crystal & space group & functional & remark & energy above hull [meV/atom] & density [g/cm³] & formation energy with spin-orbit coupling [eV/atom] \\
\hline
SmPtF7 & P21/c & r2SCAN meta-GGA & 4f levels left out & 0.0 & 6.04 & -2.854 \\